{"formula": "AlGa4Ni5", "sg": "P4/mmm", "xc": "HSEsol", "calculated band-gap energy [eV]": 0.00}
{"formula": "Br4FeMn", "sg": "R-3m", "case": "selenium-on-bromine substitution (next to 3 Mn), 1 out of 16", "xc": "r2SCAN+rVV10", "near-EF spin polarization [%]": -30.25, "M_tot per cell [Bohr magnetons]": 35.29, "largest atomic spin magnetic moment [Bohr magnetons]": 4.585}
{"formula": "Ba2LaNbO6", "sg": "C2/m", "case": "manganese-on-niobium substitution, 1 out of 4", "xc": "DFT-PBEsol", "energy of substitution [eV]": 5.49}
{"formula": "AuNi2Zn", "sg": "Pmmn", "case": "(100) facet, slab thickness = 6.4 Å", "xc": "DFT (LDA)", "calculated band-gap energy [eV]": 0.00}
{"formula": "Co2NiPd", "sg": "I-4m2", "xc": "r2SCAN+rVV10", "DOS near EF (about ±0.4 eV) [states/eV per atom]": 0.803, "near-EF spin polarization [%]": -68.44, "largest atomic spin magnetic moment [Bohr magnetons]": 2.076}
{"formula": "Mg3CdZn4S8", "sg": "P3m1", "case": "Ag substituting for Mg (site 1 of 3), 1 in 9", "xc": "r2SCAN+D4", "remark": "doubtful: the moment doesn't fit the electron count, so bands are partly filled on this k-mesh", "M_tot per cell [Bohr magnetons]": 0.624, "largest atomic spin magnetic moment [Bohr magnetons]": 0.136}
{"formula": "In4PdY5", "sg": "P4/mmm", "xc": "PET-OMAD-S (machine-learned potential)", "second-order elastic constant C44 [GPa]": 41.86, "Hill-averaged Poisson ratio": 0.320, "vL (polycrystal) [km s⁻¹]": 3.770, "aggregate shear-wave velocity VS [km s⁻¹]": 1.940, "elastic Debye temperature θD [K]": 222.7}
{"formula": "Ag14GaGe", "sg": "Amm2", "case": "neutral missing silver atom (site 7 of 7), relative to the pure elements, supercell of 32 atoms", "xc": "DFT-HSE06", "remark": "doubtful: it includes the strain energy of another functional's geometry", "defect formation energy [eV]": 0.72}
{"formula": "Mg3Rh4Ti", "sg": "R-3m", "case": "(10-10) facet, slab thickness = 5.0 Å", "xc": "DFT-HSE06", "calculated band-gap energy [eV]": 0.00}
{"formula": "Ba2Mg4InGa3", "sg": "P-4m2", "case": "Tl substituting for In, 1 in 4", "xc": "DFT-PBEsol", "DOS near EF (about ±0.4 eV) [states/eV per atom]": 0.646}
{"formula": "BCCuY", "sg": "P4/nmm", "xc": "DFT-HSE06", "DOS near EF (about ±0.2 eV) [states/eV per atom]": 0.192}
{"formula": "YRe4Si2", "sg": "P42/mnm", "case": "Pb substituting for Si, 1 in 8", "xc": "DFT-r2SCAN", "unit cell dimension a [Å]": 7.413, "cell parameter along the c axis [Å]": 4.172, "doped-site bond distance d_avg, averaged over the 6 nearest neighbours [Å]": 2.696, "volume change per atom [%]": 2.614}
{"formula": "AlIn3Se6", "sg": "Cm", "case": "mercury-on-indium substitution (4-fold site), 1 out of 12", "xc": "TASK", "remark": "doubtful", "M_tot per cell [Bohr magnetons]": 0.982}
{"formula": "Ba4NZn4", "sg": "I4/mmm", "case": "rubidium-on-barium substitution, 1 out of 16", "xc": "DFT-r2SCAN", "DOS near EF (about ±0.4 eV) [states/eV per atom]": 0.686}
{"formula": "tetragonal IrV", "case": "molybdenum-on-vanadium substitution, 1 out of 16", "xc": "optB88-vdW", "DOS near EF (about ±0.4 eV) [states/eV per atom]": 1.032}
{"formula": "GdO2Rb", "sg": "R-3m", "case": "nitrogen-on-oxygen substitution, 1 out of 14", "xc": "DFT-r2SCAN", "M_tot per cell [Bohr magnetons]": 50, "largest atomic spin magnetic moment [Bohr magnetons]": 6.929}